First-principles data

[GGA-PBEsol] orthorhombic CoFeB₂ (Pmc2₁, #26), (010) facet, 11.7 Å thick: surface energy = 3.52 J/m^2
[GGA-PBE] L10 MnGa (P4/mmm), (101) surface, 10.9 Å film: surface energy = 1.28 J/m^2